First-principles data

Formula & Space group & Functional & net magnetization [μ_B/atom] \\
\hline
Ni3Pt3FeMn & Pmmm & SOGGA11 & 1.16 \\
Pt4NiPd4 & I4/mmm & PBEsol & 0.28 \\